Computed values

CaCu3V4O12 (Im-3) by r²SCAN → enthalpy of formation -2.20 eV/atom
CsRb4F5 (C2/m) by r2SCAN+rVV10 → volume per atom 22.7 Å^3/atom
Rh3Sn (P63/mmc) by GGA-PBE → ρ_calc 11.44 g/cm³, energy of cohesion 5.33 eV/atom, total DOS at the Fermi energy 0.85 per eV per atom
SrCa2Br6 (P321) by r2SCAN+rVV10 → volume per atom 33.4 Å^3/atom
Th4Ni3Ir (P21/m), no spin by r²SCAN → enthalpy of formation -0.55 eV/atom
Hf2ReRu3Si2 (Pn-3m) by GGA-PBE → B0 228 GPa
Cs2AuRhO4 (Amm2) by r²SCAN → net magnetic moment μ 0.00 μB/atom
WOsAl2Si2 (P4/mmm) by r²SCAN → net magnetic moment μ 0.00 μB/atom
vysotskite (PdS) by r²SCAN → elastic shear modulus 36 GPa, elastic modulus 98 GPa
Y3NiIr2Sn3 (P-62m), no spin by r²SCAN → volume per atom 20.5 Å^3/atom
MgPd2Sn (Fm-3m) by GGA-PBE → ρ_calc 8.59 g/cm³, E_compound − E_competing phases -44 meV atom⁻¹, energy of cohesion 3.69 eV/atom, total DOS at the Fermi energy 0.36 per eV per atom
CrVS3 (P6322) by r²SCAN → spin polarisation of the current along its most favourable direction 0.0 %, maximal altermagnetic spin-splitting energy 0.00 eV, average altermagnetic spin splitting 0.000 eV, E(lowest non-altermagnetic order) − E(lowest altermagnetic order) -51.3 meV per magnetic atom
LiCo2S2 (P4mm) by r²SCAN → enthalpy of formation -0.64 eV/atom
CrV5O6 (P-1) by r2SCAN+U → maximum magnetic moment on an individual atom 2.96 Bohr magnetons, μ_0M_s 0.00 T, min(E_non-FM) − EFM -310 meV per magnetic atom
Ba2CoTeO6 (Fm-3m) by r2SCAN+U → ρ_calc 6.82 g/cm³
K5CuO2Te (P4/mmm) by r2SCAN+rVV10 → ρ_calc 2.75 g/cm³, E_compound − E_competing phases -25 meV atom⁻¹, energy of cohesion 3.12 eV/atom
SbAsF8 (P1) by rev-vdW-DF2 → enthalpy of formation -2.22 eV/atom
U2ReH6 (Fm-3m) by GGA-PBE → net magnetic moment μ 0.75 μB/atom
FrCs2Cd3As3 (P-62m) by HSEsol → calculated Eg^dir 0.47 eV, ρ_calc 5.68 g/cm³, E_compound − E_competing phases 43 meV atom⁻¹
BeO (Pnnm) by r²SCAN → elastic shear modulus 159 GPa, elastic modulus 384 GPa; vs experiment: BeO (P63mc): shear modulus 143 GPa (density 2.84 g/cm3, not fully dense), Young's modulus 345 GPa (ceramic, 99.5% pure)
ZrTa2V6 (P-3m1) by GGA-PBE → elastic shear modulus 20 GPa, elastic modulus 58 GPa
M'-GdTaO4 by r²SCAN → enthalpy of formation -3.51 eV/atom
NaScS2 (R-3m) by r2SCAN+rVV10 → volume per atom 19.8 Å^3/atom
TlFe2S3 (P21/m) by r²SCAN → maximum magnetic moment on an individual atom 3.07 Bohr magnetons, μ_0M_s 0.00 T, min(E_non-FM) − EFM -547 meV per magnetic atom
TlPrTe2 (R-3m) by GGA-PBE (remark: 4f moments left out) → net magnetic moment μ 0.00 μB/atom
LuBi(BO3)2 (P21/m) by r²SCAN → enthalpy of formation -2.60 eV/atom
NbVC2 (R-3m) by GGA-PBE → B0 298 GPa
Li2HfI6 (R3) by r2SCAN+rVV10 → enthalpy of formation -1.18 eV/atom
Li6SrON2 (R3m) by an optimally tuned hybrid (PBE-based, with a spin-orbit correction) → calculated band gap indirectness (E_dir − Eg) from the optimally tuned hybrid 0.66 eV
KAcSn2O6 (I-42m), gap: HSE06, wavelength: 589, thickness: 500 by an independent-particle absorption spectrum (r2SCAN+rVV10, shifted to HSE06's gap) → Vd 32.2
Y2SnS4 (Fd-3m) by r²SCAN → ρ_calc 3.66 g/cm³, E_compound − E_competing phases 72 meV atom⁻¹, energy of cohesion 5.12 eV/atom
NiRhF7 (C2/m) by r2SCAN+U → maximum magnetic moment on an individual atom 1.68 Bohr magnetons, μ_0M_s 0.00 T, min(E_non-FM) − EFM -11 meV per magnetic atom